We ran DFT (LDA) on monoclinic NbTaO4 (Cm) (remark: doubtful: it includes the strain energy of another functional's geometry) and found that its formation energy is -2.60 eV atom⁻¹.
When hexagonal CaMgCdS3 (P-62m) is calculated with rev-vdW-DF2, the hole effective mass (harmonic mean over directions) is 0.697 m_e.
When tetragonal AlGaN2 (P4/mmm) is calculated with CHGNet 0.3.0 (machine-learned potential), the V/N is 9.2 Å³/atom.
We ran DFT (PBEsol) on the (010) surface of Ga5As4Sb (Cm) (6.1 Å film) and found that its ionization potential (IP) is 4.91 eV.
We ran DFT (PBE) on tetragonal CaNi2As2 (I4/mmm) and found that its formation energy is -0.65 eV atom⁻¹.
When Ga substituting for Mg (site 2 of 2) in CdMg3O4 (P-4m2) (1 in 12) is calculated with DFT (LDA) (remark: doubtful: it includes the strain energy of another functional's geometry), the energy of substitution is 1.56 eV.
We ran LAK on Sb_Ge in tetragonal SiGe2N4 (I-42d) (1-in-8 replacement) (remark: doubtful: it includes the strain energy of another functional's geometry) and found that its energy of substitution is 3.59 eV.
Experiment gives Ta2O5 (β) a formation enthalpy of -489 kcal/mol, or -3.029 eV/atom (powder, 298.15 K, combustion bomb calorimetry). When orthorhombic Ta2O5 (Cmmm) is calculated with SCAN (remark: doubtful: it includes the strain energy of another functional's geometry), the formation energy is -3.08 eV atom⁻¹.
When TaNbB4 (Immm) is calculated with SevenNet-l3i5 (machine-learned potential), the speed of sound (shear waves, polycrystal) is 3.997 km s⁻¹ and the Debye temperature from elastic constants is 630.3 K.
As measured, ZrO2 (phase not stated) has an electron affinity of 2.5 eV. We ran DFT (PBEsol) on the (001) facet of monoclinic ZrO2 (film 7.8 angstroms in thickness) and found that its electron affinity (EA) is 3.31 eV.
When orthorhombic TaNbN2 (Pmm2) is calculated with DFT (PBEsol), the a-axis lattice constant is 2.865 Å, the unit-cell edge length b is 2.931 Å and the c is 5.074 Å.
When P_O (next to 1 Si) in orthorhombic HfSiO4 (Cmmm) (doped with 25% phosphorus) is calculated with DFT (r2SCAN), the net spin magnetisation per cell is 1 μ_B and the largest atomic spin magnetic moment is 0.423 μ_B.
We ran DFT (LDA) on a (100) thin film of NaHS (about 11 Å thick, orientation given in the ordered crystal's axes, with silver in place of the outermost sodium) and found that its ionization potential (IP) is 5.93 eV.
When monoclinic Co3Al4 (C2/m) is calculated with DFT (PBEsol), the closest atom–atom distance is 2.360 Å.
When a two-dimensional (2D) nanosheet of Mo3WSe8 is calculated with DFT (LDA), the ionization potential (IP) is 5.52 eV.
When the (100) surface of InGa2N3 (Cmc21) (14.9 Å film) is calculated with TPSS, the electron affinity (EA) is 4.81 eV.
As measured, MnRh2Ge (Fm-3m) has a saturation moment per atom of 1.07 μB (L2_1). When Heusler MnRh2Ge (Fm-3m) is calculated with DFT (r2SCAN), the magnetic moment is 1.25 Bohr magnetons per atom.
We ran hybrid DFT (HSE06) on orthorhombic Sc6AlInN8 (Pmm2) (remark: doubtful: it includes the strain energy of another functional's geometry) and found that its mixing enthalpy with respect to Pmmm Sc3InN4 and Pmmm Sc3AlN4 is -1.828 meV per atom.
When monoclinic SnSiGe2O8 (C2) is calculated with MACE-MPA-0 (machine-learned potential), the formation energy is -2.01 eV atom⁻¹.
When Vac_W^{×} in trigonal WTaSe3Te (P3m1) (pure-element reservoirs, 24-atom supercell) is calculated with SevenNet-0 (machine-learned potential) (remark: doubtful: it includes the strain energy of another functional's geometry), the formation enthalpy is 2.49 eV.
When orthorhombic Cr8CN3 (C222) is calculated with DFT (PBE), the formation energy is -0.32 eV atom⁻¹.
When the (100) surface of CaBe2Ge2 (P4/nmm) (4.0 Å film) is calculated with DFT (PBE), the calculated E_g is 0.00 eV.
We ran HSEsol on a two-dimensional (2D) nanosheet of tetragonal AuI (P42/ncm) (layer count 2) and found that its calculated E_g is 2.38 eV.
When the (11-20) surface of InGaPAs (P3m1) (8.1 Å film) is calculated with HSEsol, the calculated min. direct gap is 2.222 eV.
We ran DFT (LDA) on a (111) thin film of K (roughly 12 Å in thickness, outermost K sites occupied by Na) (remark: doubtful) and found that its DOS within ~0.2 eV of E_F is 0.782 states/eV per atom.
We ran DFT (PBE) on the (110) facet of B1 YN (film 6.9 angstroms in thickness) (remark: doubtful: it includes the strain energy of another functional's geometry) and found that its surface energy σ is 1.99 J/m^2.
We ran DFT (LDA) on the (010) facet of monoclinic Al5InP3As3 (Cm) (film 12.0 angstroms in thickness) and found that its electron affinity (EA) is 4.43 eV.
When the (11-20) surface of YAlO3 (R-3c) (5.3 Å film) is calculated with DFT (PBEsol), the ionization potential (IP) is 6.39 eV.
We ran r2SCAN+rVV10 on Vac_Hf^{×} in trigonal HfZrSe2Te2 (P3m1) (calculated in a cell of 24 atoms) (remark: doubtful: the cell, or its vacuum, may be too small for this result) and found that its DOS within ~0.4 eV of E_F is 0.206 states/eV per atom.
When Li6Sb2SeS5 (P1) is calculated with DFT (PBEsol) (remark: doubtful), the m_e* is 0.80 m_e.
We ran HSE03 on the (11-20) facet of rhombohedral Al2PAs (R3m) (film 6.0 angstroms in thickness) and found that its ionization potential (IP) is 5.80 eV.
Experiment gives the (001) surface of MgO (Fm-3m) a surface energy of 1.2 J/m² ((001) face, extrapolated to 0 K). We ran DFT (PBEsol) on the (001) facet of periclase (MgO) (film 8.4 angstroms in thickness) and found that its surface energy σ is 1.03 J/m^2.